First-principles data

| crystal | symmetry | case | theory | net magnetic moment μ [Bohr magnetons per atom] |
|---|---|---|---|---|
| MnNiO2 | Cmmm | at 12 GPa | LDA | 1.0 |